Hf2Pt3S7Se3, neutral Pt antisite on the Hf site (next to 1 S and 5 Se) in a sheet, 30-atom cell, μ_i = μ_i(pure element); MACE-MPA-0 (machine-learned potential) (remark: doubtful); formation energy: 3.17 eV
rubidium silver nickel fluoride (Rb2AgNiF6) (Fm-3m), (1 1 0) surface plane, 5.9 Å slab; HSE06 (remark: doubtful: it includes the strain energy of another functional's geometry); surface energy: 0.27 J/m²
Ca2TeCl2 (P-3m1), Sb substituting for Te, 1 of 6 replaced; PBEsol; substitution energy: 2.37 eV
rhodium gallium selenide (RhGaSe3) (P21/m), two-dimensional crystal, 1-layer-thick film; HSE06+D3; electron affinity: 4.40 eV
magnesium lead iodide (MgPb2I6) (C2/m), two-dimensional crystal, 3L; HISS+SOC; computed smallest direct gap: 2.811 eV
Cd2Zn2S3Se (P2), Sb substituting for Se, 1 of 4 replaced; RS-DDH (remark: doubtful); computed widest gap near the Fermi level: 0.871 eV
intermetallic TaIrCu3Ni (R3m); HSE06; volume: 12.5 Å³ per atom
Mg2NiO3 (P-3m1); rigid-ion Morse (force field); volume: 9.4 Å³ per atom
YBiO2I2 (P4mm), two-dimensional crystal, 1-layer-thick film; BEEF-vdW; cleavage energy: 0.18 J/m²
lanthanum platinum germanide (LaPtGe3) (I4mm), Hf substituting for La, 1 of 5 replaced; PET-OMat-S (machine-learned potential); substitution energy: 3.15 eV
yttrium nitride (Y5N) (R-3m), (11-20) surface plane, 3.5 Å slab; r2SCAN+SOC; work function: 2.85 eV
Ga2Al2BAs5 (R3m), Sn substituting for Al (site 2 of 2), 1 of 8 replaced; PET-OMAD-S (machine-learned potential); substitution energy: 1.15 eV
ScSb (P63/mmc), (11-20) surface, 8.2 Å film; HSE06; computed band gap: 0.34 eV
Cd2Zn3S2Se3 (R3m), (11-20) surface plane, 4.0 Å slab; LDA; ionization energy: 6.03 eV
titanium niobium silicide (TiNbSi) (P-62m), (10-10) surface plane, 5.9 Å slab; HISS+SOC; density of states within about 0.2 eV of the Fermi level: 0.755 states/eV per atom
intermetallic PtPb2 (I4/mcm), (1 0 0) surface plane, 7.0 Å slab; r2SCAN+SOC; surface energy: 0.22 J/m²
MnPd5Ga (P4/mmm); LDA; density of states within about 0.4 eV of the Fermi level: 0.820 states/eV per atom; spin polarisation near the Fermi level: 13.61 %; largest spin moment on one atom: 3.597 μB
Ti2Ni (Fd-3m), Bi substituting for Ti (14-fold site), 1 in 16; HSE06; density of states within about 0.4 eV of the Fermi level: 0.647 states/eV per atom
intermetallic Ti3MnRh2 (P4/mmm), Mo substituting for Ti (14-fold site), 1 of 12 replaced; r2SCAN; density of states within about 0.4 eV of the Fermi level: 0.811 states/eV per atom
SrCaNI (P63mc); DD-RSH-CAM; computed widest gap near the Fermi level: 3.545 eV; computed gap between filled and empty levels: 3.545 eV
Ga2Al4P3As3 (P3m1), Zn substituting for Ga (site 1 of 2), 1 of 8 replaced; HSE06; computed widest gap near the Fermi level: 1.773 eV; computed gap between filled and empty levels: 0.000 eV
fergusonite LuTaO4 (C2/c), Mn substituting for Lu, 1 of 4 replaced; HSE06; computed widest gap near the Fermi level: 2.916 eV; computed gap between filled and empty levels: 2.916 eV; net spin moment of the cell: 4 μB; largest spin moment on one atom: 3.507 μB
calcium aluminum silicide (Ca3Al2Si2) (Immm), (1 0 0) surface plane, 10.2 Å slab; HSE06 (remark: doubtful: it includes the strain energy of another functional's geometry); surface energy: 1.22 J/m²
intermetallic SrCaSn, (110) surface slab, around 11 angstroms thick, outermost calcium swapped out for lead; TASK; ionization energy: 3.32 eV